| Compound | Case | Method | Remark | Result |
|---|---|---|---|---|
| Si vacancy with added 2 H near the interface of nitrided SiO2 on 4H-SiC(11-20) | 2.2 Å deep in the 4H-SiC, measured from interface 1 | HSE | one site in one model; the passivant doesn't stay bonded at the defect; the defect moves or rebonds away from this site; its rebonding leaves an atom further out short of a bond; its depth differs with its charge | spin-only total magnetic moment of the supercell, charge state +3 1 μB; Hirshfeld spin on the main spin-bearing atom, C, q = +3 0.46 μB |
| As_Si + H near the HfO2/SiO2/Si0.75Ge0.25(001) interface, Si0.75Ge0.25 pseudomorphically strained to Si | 3.1 Å from interface 1 into the Si0.75Ge0.25, whose upper (001) face abuts SiO2 | HSE | one site in one model; the passivant doesn't stay bonded at the defect | spin-only total magnetic moment of the supercell, charge state 0 0.00 μB |
| V_As near the HfO2/InAs(001) interface (In-terminated InAs) | interface 1, upper (001) surface of InAs, cation-terminated, adjoining HfO2: site 5.0 Å within InAs, bonded to 4 In | HSE | one site in one model | spin-only total magnetic moment of the supercell, charge state 0 1 μB; nearest In–In spacing across the vacancy for q = 0 3.11 Å; Hirshfeld spin on the main spin-bearing atom, In, q = 0 0.36 μB |
| interstitial O near the interfaces of Hf0.5Zr0.5O2 over SiO2 on Si(001) | 0.3 Å into the amorphous Hf0.5Zr0.5O2 from interface 2, the first interface of SiO2 with Hf0.5Zr0.5O2, bonded to 1 Hf + 1 O + 1 Zr at charge 0, bonded to 1 Si + 1 Zr at charge -2 | HSE | one site in one model; the defect moves or rebonds away from this site | spin-only total magnetic moment of the supercell, charge state -2 0.00 μB; length of the shortest bond formed by the O atom, with Si, charge state -2 1.597 Å; IAO charge of the O atom, charge state -2 -0.90 e |